DFT results

[HSE06 hybrid DFT] monoclinic Sn2BiSbSe2S3 (space group Cm, No. 8) (remark: doubtful: it includes the strain energy of another functional's geometry): alloy formation enthalpy from the Cm parent compounds Sn2BiSbSe5 and Sn2BiSbS5 = -3.684 meV per atom
[r2SCAN meta-GGA] monoclinic Sn2BiSbSe4S (space group Cm, No. 8) (remark: doubtful: the cell and its end members may not have kept one structure): alloy formation enthalpy from the Cm parent compounds Sn2BiSbSe5 and Sn2BiSbS5 = 10.40 meV per atom